First-principles data

At the hybrid DFT (HSE06) level, Ba8NiNb7O28 [Cm] shows a calculated energy gap of 2.18 eV.